First-principles data

| compound | case | theory | remark | ΔEf(min) + ΔEm(long-range) for charge state +1 [eV] |
|---|---|---|---|---|
| H interstitial in an amorphous In-Mg mixed oxide (In:Mg = 5:1 by moles of metal) | 145-atom model no. 2, EF = E_CBM, chemical potential from ½H2 | DD-PBE0 | a learned potential made the glass; the activation energy is too high, to judge by measurements on In-Ga-Zn oxides | 0.28 |
| interstitial H in amorphous In-Sn-Zn oxide (In:Sn:Zn = 4:1:1) | 150-atom sample no. 1, Fermi level at the conduction band minimum, against ½H2 | DD-PBE0 | a learned potential made the glass; the activation energy is too high, to judge by measurements on In-Ga-Zn oxides | 0.14 |
| H interstitial in an amorphous Sn-Zn mixed oxide (Sn:Zn = 1:2 by moles of metal) | 154-atom model no. 5, EF = E_CBM, chemical potential from ½H2 | HSE06 | a learned potential made the glass; the activation energy is too high, to judge by measurements on In-Ga-Zn oxides | 0.17 |
| H at an interstitial site in amorphous In-Ga-Zn oxide (In:Ga:Zn = 1:3:6 at. ratio) | 154-atom model no. 7, EF = E_CBM, chemical potential from ½H2 | HISS | a learned potential made the glass; the activation energy is too high, to judge by measurements | 0.95 |
| interstitial hydrogen in amorphous InGaZnO4 | 168-atom model no. 7, EF = E_CBM, chemical potential from ½H2 | HSE06 | a learned potential made the glass; the activation energy is too high, to judge by measurements | 0.12 |
| H interstitial in an amorphous In-Zn mixed oxide (In:Zn = 5:1 by moles of metal) | 174-atom model no. 4, EF = E_CBM, chemical potential from ½H2 | r2SCAN | a learned potential made the glass; the activation energy is too high, to judge by measurements | -0.48 |